Relaxed structures from a DFT study of Pt on Al's site at the 1/2⟨110⟩ 60° dislocation in Al (Fm-3m)

They can include metastable forms and reference structures, such as a clean host or a free molecule. Learned potentials proposed many of the starting structures, and made any amorphous part.

The defect in the dipole's cell (Al629Pt), relaxed in PBEsol with the first 429 atoms held:
630
Lattice="43.3893 0 -0.7098 1.2841 27.7781 0.7352 0 0 8.5178" pbc="T T T"
Al 25.912 0.876 -0.267
Al 20.826 1.059 -0.305
Al 22.583 3.271 -0.233
Al 24.313 5.518 -0.17
Al 21.109 7.94 -0.125
Al 22.811 10.21 -0.08
Al 24.48 12.485 -0.044
Al 26.127 14.764 -0.018
Al 29.335 19.42 0.063
Al 27.115 21.808 0.186
Al 3.698 10.674 0.251
Al 32.484 21.824 0.323
Al 28.861 24.051 0.342
Al 23.665 24.211 0.286
Al 25.457 26.413 0.371
Al 30.59 26.328 0.469
Al 34.118 24.101 0.629
Al 2.873 1.386 0.794
Al 4.491 3.717 0.83
Al 37.713 21.954 0.808
Al 39.265 24.295 0.781
Al 44.328 24.488 0.819
Al 41.233 19.77 0.943
Al 42.745 22.14 0.854
Al 8.019 1.49 0.991
Al 23.372 0.953 1.127
Al 18.273 1.177 1.109
Al 13.153 1.408 1.09
Al 9.747 3.768 1.118
Al 6.125 5.994 1.135
Al 36.403 19.545 1.119
Al 25.104 3.194 1.203
Al 20.053 3.373 1.179
Al 14.944 3.61 1.175
Al 21.814 5.596 1.242
Al 16.768 5.804 1.251
Al 11.492 6.012 1.274
Al 23.559 7.853 1.292
Al 18.676 8.045 1.302
Al 13.914 8.303 1.338
Al 9.278 8.399 1.398
Al 20.391 10.314 1.353
Al 15.6 10.571 1.396
Al 22.07 12.585 1.393
Al 17.28 12.84 1.433
Al 23.725 14.857 1.426
Al 31.666 19.453 1.421
Al 10.841 10.766 1.463
Al 12.485 13.056 1.479
Al 18.94 15.113 1.468
Al 14.131 15.335 1.505
Al 9.285 15.421 1.545
Al 25.39 17.122 1.455
Al 20.624 17.385 1.509
Al 15.8 17.611 1.541
Al 27.021 19.411 1.516
Al 2.543 26.828 1.519
Al 4.59 8.361 1.597
Al 6.091 10.733 1.584
Al 7.673 13.087 1.55
Al 4.438 15.35 1.617
Al 1.169 17.57 1.647
Al 6.042 17.709 1.586
Al 10.927 17.733 1.557
Al 22.338 19.655 1.564
Al 2.744 19.945 1.594
Al 17.502 19.881 1.586
Al 12.593 20.028 1.586
Al 7.667 20.05 1.58
Al 29.827 21.796 1.633
Al 24.432 21.901 1.617
Al 19.306 22.127 1.638
Al 4.342 22.299 1.57
Al 14.298 22.302 1.631
Al 9.317 22.37 1.6
Al 5.97 24.639 1.578
Al 7.621 26.969 1.622
Al 2.851 12.971 1.67
Al 26.252 24.1 1.717
Al 21.102 24.333 1.704
Al 16.026 24.549 1.694
Al 10.992 24.67 1.651
Al 12.698 26.944 1.728
Al 28.019 26.343 1.823
Al 22.895 26.523 1.777
Al 17.784 26.762 1.766
Al 31.489 24.067 1.857
Al 35.144 21.873 2.079
Al 36.709 24.197 2.152
Al 41.802 24.394 2.223
Al 5.437 1.463 2.298
Al 43.678 19.864 2.326
Al 40.24 22.048 2.268
Al 7.12 3.751 2.441
Al 42.132 17.473 2.403
Al 38.805 19.665 2.425
Al 20.826 1.059 2.534
Al 15.714 1.298 2.523
Al 10.59 1.477 2.476
Al 25.912 0.876 2.572
Al 22.583 3.271 2.606
Al 17.508 3.488 2.596
Al 12.357 3.721 2.583
Al 24.312 5.518 2.669
Al 19.304 5.694 2.663
Al 14.176 5.92 2.684
Al 8.78 6.023 2.666
Al 21.109 7.94 2.714
Al 16.274 8.166 2.736
Al 34.022 19.457 2.706
Al 11.592 8.408 2.785
Al 22.811 10.21 2.76
Al 17.988 10.436 2.791
Al 13.221 10.698 2.846
Al 24.48 12.485 2.796
Al 19.672 12.708 2.832
Al 26.127 14.764 2.822
Al 27.771 17.053 2.838
Al 6.946 8.365 2.88
Al 8.466 10.761 2.934
Al 14.886 12.964 2.875
Al 10.078 13.096 2.929
Al 21.332 14.981 2.868
Al 16.541 15.235 2.907
Al 11.711 15.399 2.942
Al 23.012 17.25 2.905
Al 18.22 17.507 2.947
Al 29.335 19.42 2.902
Al 5.264 13.044 3.023
Al 6.861 15.402 2.995
Al 3.602 17.651 3.031
Al 8.484 17.739 2.988
Al 13.367 17.689 2.969
Al 24.698 19.518 2.963
Al 19.935 19.776 2.998
Al 5.204 20.01 3.003
Al 15.051 19.967 3.008
Al 10.131 20.057 3.002
Al 27.115 21.808 3.026
Al 1.852 22.226 2.984
Al 6.83 22.35 3.002
Al 11.806 22.353 3.037
Al 3.457 24.572 2.968
Al 8.481 24.676 3.034
Al 5.082 26.911 2.983
Al 3.698 10.674 3.091
Al 2.017 15.271 3.087
Al 21.842 22.017 3.05
Al 16.796 22.224 3.058
Al 23.665 24.211 3.125
Al 18.557 24.448 3.121
Al 13.506 24.626 3.097
Al 10.161 26.978 3.105
Al 32.484 21.824 3.162
Al 28.861 24.051 3.181
Al 25.457 26.413 3.21
Al 20.337 26.644 3.191
Al 15.237 26.868 3.173
Al 30.59 26.328 3.308
Al 34.118 24.101 3.468
Al 2.873 1.386 3.633
Al 37.713 21.954 3.647
Al 39.265 24.295 3.62
Al 4.491 3.717 3.669
Al 42.745 22.14 3.694
Al 44.328 24.488 3.658
Al 8.019 1.49 3.83
Al 41.233 19.77 3.782
Al 18.273 1.177 3.948
Al 13.153 1.408 3.929
Al 23.372 0.953 3.966
Al 25.104 3.194 4.042
Al 20.053 3.373 4.018
Al 14.944 3.61 4.014
Al 9.747 3.768 3.958
Al 6.125 5.994 3.974
Al 36.403 19.545 3.958
Al 21.814 5.596 4.082
Al 16.768 5.804 4.09
Al 11.492 6.012 4.114
Al 23.559 7.853 4.131
Al 18.676 8.045 4.142
Al 13.914 8.303 4.177
Al 9.278 8.399 4.238
Al 20.391 10.314 4.192
Al 15.6 10.571 4.235
Al 22.07 12.585 4.233
Al 10.841 10.766 4.302
Al 17.28 12.84 4.272
Al 12.485 13.056 4.318
Al 23.725 14.857 4.265
Al 18.94 15.113 4.308
Al 14.131 15.335 4.344
Al 25.39 17.122 4.294
Al 20.624 17.385 4.349
Al 31.666 19.453 4.26
Al 4.59 8.361 4.436
Al 6.091 10.733 4.423
Al 7.673 13.087 4.389
Al 9.285 15.421 4.384
Al 15.8 17.611 4.38
Al 6.042 17.709 4.425
Al 10.927 17.733 4.397
Al 27.021 19.411 4.355
Al 22.338 19.655 4.403
Al 2.744 19.945 4.433
Al 17.502 19.881 4.426
Al 12.593 20.028 4.425
Al 7.667 20.05 4.419
Al 4.342 22.299 4.409
Al 9.317 22.37 4.44
Al 5.97 24.639 4.417
Al 2.543 26.828 4.358
Al 2.851 12.971 4.509
Al 4.438 15.35 4.456
Al 1.169 17.57 4.487
Al 29.827 21.796 4.472
Al 24.432 21.901 4.456
Al 19.306 22.127 4.477
Al 14.298 22.302 4.47
Al 21.102 24.333 4.543
Al 16.026 24.549 4.533
Al 10.992 24.67 4.49
Al 7.621 26.969 4.461
Al 26.252 24.1 4.556
Al 22.895 26.523 4.617
Al 17.784 26.762 4.605
Al 12.698 26.944 4.567
Al 31.489 24.067 4.696
Al 28.019 26.343 4.662
Al 35.144 21.873 4.918
Al 36.709 24.197 4.991
Al 5.437 1.463 5.137
Al 40.24 22.048 5.107
Al 41.802 24.394 5.062
Al 42.132 17.473 5.243
Al 43.678 19.864 5.165
Al 10.59 1.477 5.316
Al 7.12 3.751 5.281
Al 38.805 19.665 5.265
Al 25.912 0.876 5.411
Al 20.826 1.059 5.374
Al 15.714 1.298 5.362
Al 22.583 3.271 5.445
Al 17.508 3.488 5.436
Al 12.357 3.721 5.422
Al 24.312 5.518 5.508
Al 19.304 5.694 5.502
Al 14.176 5.92 5.523
Al 8.78 6.023 5.506
Al 34.022 19.457 5.545
Al 21.109 7.94 5.553
Al 16.274 8.166 5.576
Al 11.592 8.408 5.624
Al 22.811 10.21 5.599
Al 17.988 10.436 5.63
Al 24.48 12.485 5.635
Al 6.946 8.365 5.72
Al 13.221 10.698 5.685
Al 19.672 12.708 5.671
Al 14.886 12.964 5.714
Al 26.127 14.764 5.661
Al 21.332 14.981 5.707
Al 16.541 15.235 5.746
Al 27.771 17.053 5.677
Al 23.012 17.25 5.744
Al 29.335 19.42 5.742
Al 8.466 10.761 5.773
Al 10.078 13.096 5.768
Al 6.861 15.402 5.835
Al 11.711 15.399 5.781
Al 18.22 17.507 5.787
Al 8.484 17.739 5.827
Al 13.367 17.689 5.809
Al 24.698 19.518 5.802
Al 19.935 19.776 5.837
Al 5.204 20.01 5.842
Al 15.051 19.967 5.847
Al 10.131 20.057 5.841
Al 1.852 22.226 5.823
Al 6.83 22.35 5.841
Al 3.457 24.572 5.807
Al 5.082 26.911 5.823
Al 3.698 10.674 5.93
Al 5.264 13.044 5.863
Al 2.017 15.271 5.926
Al 3.602 17.651 5.871
Al 27.115 21.808 5.865
Al 21.842 22.017 5.889
Al 16.796 22.224 5.897
Al 11.806 22.353 5.877
Al 13.506 24.626 5.936
Al 8.481 24.676 5.873
Al 10.161 26.978 5.945
Al 32.484 21.824 6.002
Al 28.861 24.051 6.02
Al 23.665 24.211 5.965
Al 18.557 24.448 5.96
Al 25.457 26.413 6.049
Al 20.337 26.644 6.031
Al 15.237 26.868 6.012
Al 30.59 26.328 6.147
Al 34.118 24.101 6.307
Al 2.873 1.386 6.472
Al 4.491 3.717 6.508
Al 37.713 21.954 6.486
Al 42.745 22.14 6.533
Al 39.265 24.295 6.459
Al 44.328 24.488 6.497
Al 41.233 19.77 6.622
Al 8.019 1.49 6.669
Al 23.372 0.953 6.806
Al 18.273 1.177 6.787
Al 13.153 1.408 6.769
Al 9.747 3.768 6.797
Al 6.125 5.994 6.814
Al 36.403 19.545 6.797
Al 25.104 3.194 6.882
Al 20.053 3.373 6.858
Al 14.944 3.61 6.853
Al 21.814 5.596 6.921
Al 16.768 5.804 6.929
Al 11.493 6.012 6.953
Al 23.559 7.853 6.971
Al 18.676 8.045 6.981
Al 13.914 8.303 7.016
Al 20.391 10.314 7.032
Al 9.278 8.399 7.077
Al 15.6 10.571 7.074
Al 10.841 10.766 7.142
Al 22.07 12.585 7.072
Al 17.28 12.84 7.112
Al 23.725 14.857 7.105
Al 18.94 15.113 7.147
Al 25.39 17.122 7.134
Al 31.666 19.453 7.1
Al 7.673 13.087 7.228
Al 12.485 13.056 7.157
Al 14.131 15.335 7.183
Al 9.285 15.421 7.223
Al 20.624 17.385 7.188
Al 15.8 17.611 7.219
Al 10.927 17.733 7.236
Al 27.021 19.411 7.194
Al 22.338 19.655 7.243
Al 4.342 22.299 7.248
Al 2.543 26.828 7.197
Al 4.59 8.361 7.275
Al 6.091 10.733 7.262
Al 2.851 12.971 7.348
Al 4.438 15.35 7.295
Al 1.169 17.57 7.326
Al 6.042 17.709 7.265
Al 2.744 19.945 7.273
Al 17.502 19.881 7.265
Al 12.593 20.028 7.264
Al 7.667 20.05 7.258
Al 29.827 21.796 7.312
Al 24.432 21.901 7.295
Al 19.306 22.127 7.316
Al 14.298 22.302 7.31
Al 9.317 22.37 7.279
Al 5.97 24.639 7.256
Al 10.992 24.67 7.33
Al 7.621 26.969 7.301
Al 26.252 24.1 7.396
Al 21.102 24.333 7.382
Al 16.026 24.549 7.372
Al 17.784 26.762 7.445
Al 12.698 26.944 7.406
Al 31.489 24.067 7.536
Al 28.019 26.343 7.502
Al 22.895 26.523 7.456
Al 35.144 21.873 7.758
Al 36.709 24.197 7.831
Al 40.24 22.048 7.947
Al 41.802 24.394 7.901
Al 5.437 1.463 7.977
Al 43.678 19.864 8.005
Al 7.12 3.751 8.12
Al 42.132 17.473 8.082
Al 38.805 19.665 8.104
Al 15.714 1.298 8.202
Al 10.59 1.477 8.155
Al 17.508 3.488 8.275
Al 12.357 3.721 8.262
Al 19.304 5.694 8.341
Al 8.78 6.023 8.345
Al 14.176 5.92 8.362
Al 16.274 8.166 8.415
Al 34.022 19.457 8.385
Al 11.592 8.408 8.464
Al 17.988 10.436 8.47
Al 13.221 10.698 8.524
Al 19.672 12.708 8.511
Al 21.332 14.981 8.546
Al 27.771 17.053 8.516
Al 6.946 8.365 8.559
Al 8.466 10.761 8.613
Al 14.886 12.964 8.553
Al 10.078 13.096 8.607
Al 16.541 15.235 8.586
Al 11.711 15.399 8.621
Al 23.012 17.25 8.583
Al 18.22 17.507 8.626
Al 13.367 17.689 8.648
Al 24.698 19.518 8.641
Al 3.457 24.572 8.647
Al 5.264 13.044 8.702
Al 6.861 15.402 8.674
Al 3.602 17.651 8.71
Al 8.484 17.739 8.667
Al 19.935 19.776 8.677
Al 5.204 20.01 8.681
Al 15.051 19.967 8.687
Al 10.131 20.057 8.68
Al 21.842 22.017 8.728
Al 1.852 22.226 8.663
Al 16.796 22.224 8.737
Al 6.83 22.35 8.681
Al 11.806 22.353 8.716
Al 8.481 24.676 8.713
Al 5.082 26.911 8.662
Al 2.017 15.271 8.766
Al 18.557 24.448 8.8
Al 13.506 24.626 8.776
Al 10.161 26.978 8.784
Al 20.337 26.644 8.87
Al 15.237 26.868 8.852
Al 42.28 10.452 -0.295
Al 39.006 12.641 -0.262
Al 30.992 0.853 -0.163
Al 27.619 3.148 -0.19
Al 35.868 7.873 -0.177
Al 40.76 8.045 -0.196
Al 37.445 10.252 -0.174
Al 34.175 12.459 -0.16
Al 36.066 0.991 -0.062
Al 32.643 3.184 -0.12
Al 37.669 3.336 -0.07
Al 29.296 5.449 -0.142
Al 34.264 5.517 -0.102
Al 39.231 5.69 -0.111
Al 26.022 7.792 -0.125
Al 30.951 7.772 -0.122
Al 27.687 10.085 -0.095
Al 32.589 10.096 -0.133
Al 29.328 12.396 -0.084
Al 30.942 14.729 -0.087
Al 41.151 1.19 -0.002
Al 42.731 3.523 -0.034
Al 2.206 8.272 0.344
Al 0.894 5.864 0.651
Al 35.736 26.431 0.668
Al 40.842 26.634 0.752
Al 42.991 15.172 1.013
Al 39.718 17.364 1.042
Al 41.417 12.752 1.095
Al 38.168 14.943 1.142
Al 28.45 0.841 1.194
Al 43.189 8.151 1.164
Al 39.868 10.337 1.19
Al 36.588 12.543 1.216
Al 34.915 17.138 1.21
Al 33.531 0.91 1.316
Al 30.134 3.148 1.266
Al 35.158 3.247 1.328
Al 26.809 5.468 1.263
Al 31.781 5.475 1.296
Al 36.744 5.613 1.316
Al 41.753 5.767 1.32
Al 28.489 7.763 1.298
Al 33.431 7.808 1.298
Al 38.297 7.956 1.261
Al 25.247 10.131 1.331
Al 30.135 10.082 1.312
Al 35.019 10.145 1.267
Al 31.751 12.409 1.305
Al 33.351 14.765 1.277
Al 38.605 1.094 1.391
Al 40.195 3.431 1.365
Al 26.901 12.421 1.359
Al 28.534 14.723 1.373
Al 30.146 17.055 1.367
Al 1.295 10.567 1.762
Al 33.173 26.356 2.002
Al 1.9 3.619 2.146
Al 38.294 26.534 2.141
Al 0.315 1.289 2.159
Al 3.459 5.946 2.212
Al 43.389 26.733 2.197
Al 43.829 12.87 2.448
Al 42.283 10.451 2.549
Al 40.578 15.059 2.494
Al 37.314 17.247 2.537
Al 27.619 3.149 2.648
Al 40.763 8.044 2.647
Al 37.444 10.251 2.643
Al 39.006 12.642 2.58
Al 35.76 14.844 2.633
Al 30.991 0.852 2.677
Al 32.642 3.182 2.722
Al 29.296 5.449 2.701
Al 34.262 5.513 2.715
Al 39.231 5.691 2.744
Al 26.022 7.791 2.714
Al 30.951 7.772 2.722
Al 35.866 7.87 2.742
Al 27.688 10.085 2.741
Al 32.588 10.096 2.723
Al 34.174 12.46 2.685
Al 30.943 14.729 2.75
Al 32.524 17.081 2.716
Al 36.066 0.993 2.783
Al 41.15 1.189 2.835
Al 37.669 3.336 2.771
Al 42.73 3.525 2.808
Al 29.329 12.397 2.757
Al 2.206 8.272 3.183
Al 0.892 5.865 3.487
Al 35.737 26.431 3.506
Al 40.841 26.633 3.592
Al 41.42 12.751 3.934
Al 42.989 15.169 3.854
Al 39.718 17.361 3.883
Al 28.454 0.844 4.034
Al 43.192 8.153 4.006
Al 39.848 10.331 4.031
Al 38.167 14.945 3.98
Al 30.133 3.15 4.104
Al 26.805 5.465 4.102
Al 31.806 5.482 4.141
Al 28.484 7.762 4.139
Al 38.294 7.95 4.118
Al 35.019 10.133 4.127
Al 31.752 12.416 4.144
Al 36.59 12.522 4.059
Al 33.351 14.771 4.118
Al 34.915 17.143 4.051
Al 33.537 0.912 4.155
Al 38.602 1.09 4.232
Al 35.158 3.274 4.172
Al 40.195 3.423 4.204
Al 36.749 5.623 4.173
Al 41.757 5.771 4.159
Al 33.447 7.813 4.158
Al 25.245 10.131 4.171
Al 30.129 10.08 4.151
Al 26.902 12.418 4.199
Al 28.536 14.722 4.212
Al 30.147 17.057 4.205
Al 1.298 10.57 4.603
Al 33.177 26.36 4.841
Al 0.311 1.289 4.998
Al 1.897 3.622 4.984
Al 38.292 26.53 4.98
Al 43.389 26.733 5.036
Al 3.462 5.944 5.051
Al 43.83 12.868 5.288
Al 40.576 15.054 5.334
Al 42.272 10.448 5.386
Al 39.006 12.641 5.416
Al 37.313 17.247 5.378
Al 30.996 0.857 5.516
Al 27.618 3.15 5.487
Al 29.304 5.452 5.539
Pt 35.887 7.856 5.531
Al 40.745 8.045 5.485
Al 37.42 10.211 5.493
Al 34.18 12.445 5.522
Al 35.761 14.836 5.471
Al 36.066 1.004 5.619
Al 32.647 3.187 5.56
Al 37.662 3.353 5.608
Al 42.73 3.524 5.645
Al 34.3 5.558 5.567
Al 39.274 5.665 5.576
Al 26.019 7.792 5.554
Al 30.968 7.772 5.559
Al 27.689 10.084 5.583
Al 32.553 10.121 5.554
Al 29.328 12.396 5.594
Al 30.943 14.729 5.59
Al 32.521 17.086 5.556
Al 41.148 1.19 5.675
Al 2.209 8.271 6.022
Al 0.89 5.867 6.327
Al 35.739 26.432 6.344
Al 40.844 26.631 6.431
Al 42.988 15.168 6.692
Al 39.716 17.361 6.721
Al 43.191 8.154 6.841
Al 41.418 12.749 6.775
Al 38.166 14.944 6.821
Al 28.453 0.844 6.872
Al 30.133 3.15 6.944
Al 26.806 5.465 6.94
Al 38.285 7.95 6.919
Al 35.022 10.127 6.921
Al 39.845 10.331 6.863
Al 36.59 12.52 6.889
Al 34.916 17.143 6.889
Al 33.536 0.911 6.995
Al 35.157 3.271 7.004
Al 40.193 3.425 7.045
Al 31.805 5.482 6.971
Al 36.748 5.621 6.973
Al 41.756 5.771 6.998
Al 28.485 7.762 6.975
Al 33.444 7.813 6.953
Al 25.245 10.131 7.01
Al 30.129 10.079 6.991
Al 26.903 12.418 7.037
Al 31.751 12.416 6.983
Al 33.352 14.771 6.955
Al 30.146 17.057 7.046
Al 38.604 1.09 7.067
Al 28.537 14.722 7.05
Al 1.298 10.571 7.44
Al 33.175 26.36 7.679
Al 0.312 1.289 7.836
Al 1.897 3.622 7.823
Al 38.293 26.53 7.817
Al 3.463 5.944 7.891
Al 43.389 26.732 7.876
Al 43.829 12.869 8.128
Al 40.578 15.057 8.173
Al 37.314 17.247 8.216
Al 35.762 14.844 8.307
Al 32.524 17.082 8.396

The defect in the perfect supercell (Al242Pt), relaxed in PBEsol with the first 39 atoms held:
243
Lattice="22.1298 0 1.4196 12.2943 20.8642 1.4196 0 0 8.5178" pbc="T T T"
Al 7.377 6.955 1.42
Al 9.016 9.273 1.42
Al 8.196 4.637 2.839
Al 9.836 6.955 2.839
Al 6.557 9.273 2.839
Al 11.475 9.273 2.839
Al 18.032 11.591 2.839
Al 22.949 11.591 2.839
Al 19.671 13.91 2.839
Al 21.31 16.228 2.839
Al 7.377 6.955 4.259
Al 9.016 9.273 4.259
Al 20.491 11.591 4.259
Al 25.408 11.591 4.259
Al 22.13 13.91 4.259
Al 8.196 4.637 5.679
Al 9.836 6.955 5.679
Al 6.557 9.273 5.679
Al 11.475 9.273 5.679
Al 18.032 11.591 5.679
Al 22.949 11.591 5.679
Al 19.671 13.91 5.679
Al 21.31 16.228 5.679
Al 7.377 6.955 7.098
Al 9.016 9.273 7.098
Al 20.491 11.591 7.098
Al 25.408 11.591 7.098
Al 22.13 13.91 7.098
Al 8.196 4.637 8.518
Al 9.836 6.955 8.518
Al 6.557 9.273 8.518
Al 11.475 9.273 8.518
Al 18.032 11.591 8.518
Al 22.949 11.591 8.518
Al 19.671 13.91 8.518
Al 21.31 16.228 8.518
Al 20.491 11.591 9.937
Al 25.408 11.591 9.937
Al 22.13 13.91 9.937
Al 2.451 0.003 1.417
Al 7.373 0.002 1.421
Al 4.095 2.321 1.417
Al 9.014 2.318 1.42
Al 13.934 2.313 1.419
Al 18.866 2.28 1.403
Al 5.736 4.637 1.421
Al 10.657 4.631 1.418
Al 15.574 4.634 1.42
Al 12.298 6.952 1.418
Al 17.216 6.952 1.418
Al 13.933 9.273 1.421
Al 10.65 11.593 1.419
Al 15.574 11.593 1.421
Al 12.29 13.914 1.418
Al 13.931 16.23 1.421
Al 4.91 0.004 2.839
Al 9.838 -0.001 2.84
Al 19.671 0 2.799
Al 1.639 2.32 2.84
Al 6.554 2.32 2.839
Al 11.477 2.313 2.84
Al 16.416 2.302 2.831
Al 3.274 4.635 2.84
Al 13.116 4.633 2.838
Al 18.033 4.626 2.838
Al 22.95 4.634 2.839
Al 4.916 6.956 2.84
Al 14.755 6.952 2.841
Al 19.675 6.951 2.837
Al 24.587 6.953 2.839
Al 16.395 9.271 2.841
Al 21.315 9.27 2.84
Al 26.228 9.272 2.838
Al 8.192 11.594 2.841
Al 13.112 11.594 2.841
Al 27.865 11.593 2.838
Al 9.833 13.914 2.837
Al 14.75 13.913 2.841
Al 24.594 13.911 2.838
Al 29.507 13.914 2.839
Al 11.473 16.238 2.838
Al 16.389 16.232 2.837
Al 26.232 16.233 2.839
Al 31.146 16.255 2.836
Al 22.949 18.544 2.839
Al 13.092 18.562 2.833
Al 18.028 18.55 2.84
Al 27.891 18.556 2.835
Al 32.769 18.585 2.82
Al 24.593 20.859 2.836
Al 29.545 20.86 2.817
Al 21.318 2.325 2.852
Al 2.449 0.004 4.262
Al 7.374 0.001 4.259
Al 22.101 0.008 4.26
Al 4.093 2.321 4.263
Al 9.016 2.319 4.259
Al 13.944 2.319 4.259
Al 18.866 2.293 4.26
Al 5.736 4.638 4.258
Al 10.655 4.636 4.261
Al 15.574 4.626 4.258
Al 20.489 4.634 4.259
Al 17.217 6.946 4.259
Al 12.294 6.954 4.26
Al 22.13 6.95 4.259
Al 13.936 9.271 4.259
Al 18.852 9.27 4.258
Al 23.775 9.273 4.258
Al 10.655 11.594 4.26
Al 15.571 11.593 4.259
Al 12.29 13.918 4.259
Al 17.213 13.911 4.258
Al 27.048 13.912 4.258
Al 13.933 16.238 4.26
Al 18.852 16.228 4.257
Al 23.771 16.227 4.26
Al 28.687 16.231 4.256
Al 15.562 18.545 4.259
Al 20.49 18.546 4.259
Al 25.413 18.543 4.255
Al 30.318 18.538 4.269
Al 27.058 20.86 4.256
Al 4.913 0.006 5.681
Al 9.839 -0.001 5.678
Al 19.671 -0.001 5.717
Al 1.615 2.308 5.683
Al 6.557 2.321 5.679
Al 11.478 2.314 5.678
Al 16.415 2.302 5.684
Al 21.319 2.326 5.668
Al 3.275 4.631 5.679
Al 13.118 4.632 5.68
Al 18.034 4.626 5.679
Al 22.949 4.633 5.682
Al 19.673 6.95 5.681
Al 4.913 6.953 5.68
Al 14.757 6.951 5.677
Al 24.588 6.953 5.68
Al 16.395 9.27 5.677
Al 21.314 9.27 5.676
Al 26.228 9.274 5.679
Al 8.191 11.594 5.678
Al 13.112 11.594 5.677
Al 27.861 11.591 5.68
Al 9.831 13.913 5.681
Al 14.752 13.912 5.676
Al 24.59 13.908 5.678
Al 29.506 13.914 5.678
Al 11.473 16.238 5.68
Al 16.39 16.231 5.679
Al 26.233 16.229 5.678
Al 31.147 16.23 5.678
Al 22.952 18.545 5.679
Al 27.868 18.544 5.678
Al 13.09 18.562 5.686
Al 18.03 18.552 5.678
Al 32.77 18.571 5.677
Al 24.597 20.86 5.679
Al 29.536 20.856 5.677
Al 2.435 0.003 7.099
Al 7.376 0.001 7.098
Al 22.091 0.004 7.12
Al 4.086 2.315 7.098
Al 9.016 2.319 7.098
Al 13.935 2.313 7.098
Al 18.867 2.279 7.117
Al 5.738 4.636 7.099
Al 10.656 4.631 7.099
Al 15.576 4.633 7.097
Al 20.491 4.609 7.102
Al 17.217 6.95 7.099
Al 12.297 6.952 7.1
Al 22.129 6.95 7.099
Al 13.933 9.271 7.097
Al 18.857 9.271 7.099
Al 23.771 9.27 7.1
Al 10.65 11.592 7.1
Al 15.574 11.591 7.097
Al 12.29 13.912 7.1
Al 17.209 13.912 7.1
Al 27.049 13.911 7.098
Al 13.932 16.23 7.097
Al 18.85 16.233 7.1
Al 23.771 16.227 7.097
Al 28.686 16.23 7.099
Al 20.492 18.547 7.098
Al 25.412 18.544 7.101
Al 30.319 18.538 7.085
Al 15.572 18.551 7.098
Al 27.056 20.861 7.101
Al 4.913 0.004 8.517
Al 9.836 0 8.518
Pt 19.671 0.001 8.517
Al 1.617 2.306 8.516
Al 6.557 2.321 8.517
Al 11.479 2.313 8.518
Al 16.375 2.325 8.519
Al 21.288 2.279 8.52
Al 3.275 4.63 8.519
Al 13.117 4.633 8.517
Al 18.039 4.612 8.518
Al 22.947 4.628 8.519
Al 19.676 6.94 8.517
Al 24.585 6.949 8.52
Al 4.913 6.954 8.518
Al 14.758 6.951 8.518
Al 16.393 9.271 8.518
Al 21.313 9.27 8.519
Al 26.227 9.272 8.519
Al 8.194 11.594 8.517
Al 13.113 11.593 8.518
Al 27.866 11.595 8.518
Al 9.831 13.923 8.518
Al 14.749 13.913 8.518
Al 24.593 13.909 8.517
Al 29.507 13.915 8.517
Al 16.389 16.232 8.519
Al 26.231 16.233 8.517
Al 11.467 16.252 8.518
Al 31.146 16.255 8.52
Al 13.132 18.539 8.517
Al 22.949 18.543 8.518
Al 18.027 18.551 8.518
Al 27.89 18.558 8.52
Al 32.77 18.584 8.534
Al 24.593 20.86 8.519
Al 29.542 20.86 8.538
Al 22.094 0.003 9.917
Al 20.49 4.609 9.935
Al 22.129 6.949 9.938
Al 18.857 9.272 9.936
Al 23.769 9.269 9.937
Al 17.21 13.912 9.936
Al 27.051 13.914 9.936
Al 18.851 16.234 9.937
Al 23.769 16.229 9.937
Al 28.689 16.236 9.937
Al 20.49 18.546 9.937
Al 25.42 18.549 9.937
Al 15.571 18.551 9.938
Al 30.348 18.585 9.935
Al 27.071 20.86 9.936
